Cs2RbTiCl6 in C2/m was studied in r²SCAN+U+rVV10, where its net magnetic moment μ equals 0.1 μB per atom.
tetragonal intermetallic Sr<sub>2</sub>Pb<sub>3</sub> in P4/mbm was studied in DFT-r2SCAN, where its density of states at the Fermi level equals 0.50 per eV per atom.
Within DFT-r2SCAN, Rb2SrMgH6 in Fm-3m is found to have an electron band mass of 0.51 m_e.
monoclinic intermetallic Pd<sub>4</sub>Cu<sub>2</sub>Au<sub>5</sub> in C2/m was studied in DFT-r2SCAN, where its interband contribution to ε<sub>2</sub> at 0.5 eV equals 39, its interband contribution to ε<sub>2</sub> at 0.75 eV equals 29, its interband contribution to ε<sub>2</sub> at 1 eV equals 29, its interband contribution to ε<sub>2</sub> at 1.25 eV equals 26, its interband contribution to ε<sub>2</sub> at 1.5 eV equals 22 and its interband contribution to ε<sub>2</sub> at 2 eV equals 16.
Within DFT-r2SCAN, cubic IrSnGe (iridium tin germanide) in F-43m is found to have a second-order elastic constant C<sub>11</sub> of 180 GPa, a second-order elastic constant C<sub>12</sub> of 119 GPa and a second-order elastic constant C<sub>44</sub> of 22.2 GPa.
Within DFT-r2SCAN, orthorhombic intermetallic Nb<sub>2</sub>MnPt<sub>3</sub> in Cmmm is found to have a maximum spin moment within an atomic sphere of 3.61 μB.
Ba3SrB24 in P4/mmm was studied in DFT-r2SCAN, where its density of states at the Fermi level equals 0.010 per eV per atom.
Within r²SCAN+rVV10, La8InBi5 in I-4 is found to have a net magnetization of 0.089 T and a Fermi-level spin polarization of 51 %.
RbK3Te2O6 in P-3 was studied in r²SCAN shifted to the HSE06 gap, where its lowest photon energy with direct absorption coefficient α<sub>dir</sub> ≥ 1 μm⁻¹ equals 4.93 eV, its computed absorption onset energy minus bandgap equals 0.20 eV, its lowest photon energy with direct absorption coefficient α<sub>dir</sub> ≥ 10 μm⁻¹ equals 5.11 eV, its absorption coefficient at 589 nm from direct transitions equals 0.00 per μm and its ideal PCE at 0.5 μm absorber thickness (direct transitions only) equals 0.0 %.
monoclinic Dy<sub>2</sub>HgO<sub>4</sub> (dysprosium mercury oxide) in C2/m was studied in DFT-r2SCAN (remark: 4f levels left out), where its ΔE<sub>hull</sub> equals 0.0 meV/atom, its ρ<sub>calc</sub> equals 9.48 g cm⁻³ and its energy of formation including the spin-orbit interaction equals -2.925 eV per atom.
Within r²SCAN+U shifted to the HSE06 gap, monoclinic Ba<sub>5</sub>Mo<sub>2</sub>O<sub>10</sub> (barium molybdenum oxide) in Cc is found to have a refractive index n for 589 nm light polarised nearly normal to the b–c plane of 2.17, an index of refraction for b-polarized light (589 nm) of 2.19 and a principal refractive index at 589 nm (axis inclined 6° to c) of 2.31.
monoclinic intermetallic Ca<sub>2</sub>Cu<sub>2</sub>Sn in C2/c was studied in DFT-r2SCAN, where its mean Bader charge on calcium atoms equals 1.34 e, its mean Bader charge on copper atoms equals -0.75 e and its mean Bader charge on tin atoms equals -1.18 e.
Within r²SCAN+rVV10, tetragonal Cs<sub>2</sub>RbTl<sub>2</sub>Br<sub>7</sub> (cesium rubidium thallium bromide) in I4/mmm is found to have an atomic volume of 39 Å³/atom.
cubic KTaO<sub>3</sub> (potassium tantalum oxide) in Pm-3m was studied in DFT-r2SCAN, where its first-order pressure coefficient of the electronic gap equals 12.5 meV/GPa, its computed band gap volume deformation potential equals -2.62 eV, its computed hydrostatic deformation potential of the lowest direct gap (dE/d ln V) equals -2.19 eV and its bulk modulus −V(∂P/∂V) equals 209 GPa. Measurements on KTaO3 (Pm-3m) find a bulk modulus of 230 GPa.
Pt3InO6 in Cmmm was studied in DFT-r2SCAN, where its net magnetic moment μ equals 0.0 μB per atom.
Within r²SCAN+rVV10, triclinic CaBr<sub>4</sub> (calcium bromide) in P-1 is found to have a hole effective mass at 10° from [1−10] of 0.81 m_e, a hole effective mass at 22° from [11−1] of 1.7 m_e and a hole effective mass at 17° from [101] of 9.2 m_e.
Within DFT-r2SCAN, orthorhombic ZrAl<sub>2</sub>Si (zirconium aluminum silicide) in Cmcm is found to have a number of electrons in occupied 4d states per Zr atom of 3.4, an occupied Zr 4d band center relative to the Fermi level of -2.39 eV, a number of electrons in occupied 3p states per Al atom of 2.1, an occupied Al 3p band center relative to the Fermi level of -4.35 eV, a number of electrons in occupied 3p states per Si atom of 2.9 and an occupied Si 3p band center relative to the Fermi level of -4.59 eV.
monoclinic intermetallic Co<sub>2</sub>Ni<sub>8</sub>Ir in C2/m was studied in DFT-r2SCAN, where its N(E<sub>F</sub>) with SOC equals 0.93 per eV per atom and its cohesive energy per atom with spin-orbit coupling (SOC) equals 4.74 eV per atom.
triclinic C<sub>16</sub>H<sub>20</sub>FeN<sub>14</sub>S<sub>2</sub> in P-1 was studied in DFT-HSE06, where its computed min. direct gap equals 4.11 eV and its computed E<sub>g</sub>^SOC equals 4.06 eV.
Within DFT-r2SCAN, tetragonal intermetallic BaAg<sub>3</sub>Au in I4mm is found to have a Bader volume averaged over Ba sites of 27.1 Å³, a Bader volume averaged over Ag sites of 22.8 Å³ and a Bader volume averaged over Au sites of 27.2 Å³.
Within DFT-r2SCAN, monoclinic SmNaP<sub>2</sub>S<sub>6</sub> in P2<sub>1</sub>/c is found to have a distance between the nearest phosphorus and sulfur atoms of 1.99 Å, a distance between the nearest samarium and sulfur atoms of 2.89 Å and a distance between the nearest sodium and sulfur atoms of 2.93 Å.
tetragonal Fr<sub>2</sub>BrCl<sub>7</sub> in I4/mmm was studied in r²SCAN+rVV10, where its hole effective mass in the ab plane equals 0.64 m_e and its hole effective mass along the c axis equals 29 m_e.
Within DFT-r2SCAN, hexagonal Mn<sub>2</sub>Cu<sub>3</sub>Sb<sub>4</sub> (manganese copper antimonide) in P6<sub>3</sub>/mmc is found to have a distance between the nearest manganese and antimony atoms of 2.63 Å, a d<sub>NN</sub>(Cu–Cu) of 2.66 Å and a d<sub>NN</sub>(Mn–Mn) of 2.66 Å.
monoclinic Na<sub>2</sub>SrPuS<sub>4</sub> (sodium strontium plutonium sulfide) in P2/m was studied in DFT-r2SCAN, where its net magnetization equals 0.24 T.